Computed values

With PBEsol, we obtain for a neutral Nb vacancy (V_Nb) in Cr3Si-type Nb₃Sb (32-atom cell, Sb-rich) an E_f of 2.20 eV.
Calculations on a neutral Rb vacancy (V_Rb) in monoclinic Rb₂TeN₂ (C2/c) (30-atom cell) with r2SCAN yield a net magnetic moment of the simulation cell (spin only) of 1 μB and a max. atomic spin moment ms of 0.205 μB.
Calculations on the (100) surface of MnNiP (P4/nmm) (8.4 Å film) with r2SCAN yield an E_surf of 1.41 J/m².
Calculations on orthorhombic potassium lithium aluminum phosphide (K₂LiAlP₂) (Ibam) with PBEsol yield a bulk modulus K of 31 GPa.
Calculations on a S-for-O substitution (S_O) (site 2 of 2) in orthorhombic magnesium vanadium oxide (Mg₂VO₃) (Immm) (1 in 18) with mBEEF yield a net magnetic moment of the simulation cell (spin only) of 0.000 μB and a max. atomic spin moment ms of 2.603 μB.
With rVV10, we obtain for monoclinic Ge₂SbSe₃ (P2₁/m) a volume per atom of 27.3 Å^3/atom.
Calculations on trigonal InSiO₃ (P3̄1m) with mBEEF yield a reciprocal of the direction-averaged inverse hole effective mass of 0.576 m_0.
With MACE-MPA-0 (machine-learned potential), we obtain for orthorhombic WTaZrHfSi₂ (Pmn2₁) a volume per atom of 17.2 Å^3/atom.
Calculations on monoclinic ordered Cd₀.₃₇₅Hg₀.₅Zn₀.₁₂₅S (Pm) with HSEsol yield a calculated largest Eg near the Fermi energy of 1.121 eV and a calculated occupied-unoccupied gap of 1.121 eV.
Calculations on the (100) surface of matlockite-type cerium oxychloride (4.0 Å film) with PBEsol+SOC yield an E_surf of 0.49 J/m².
Calculations on the (101̄1) surface of rhombohedral intermetallic Sr₄In₂Ga (R3̄m) (4.8 Å film) with r²SCAN+D4 yield a work function φ of 2.35 eV.
With HSE06, we obtain for the (010) surface of monoclinic CdCu₂SiSSe₃ (Cm) (11.9 Å film) a calculated smallest direct gap of 2.087 eV.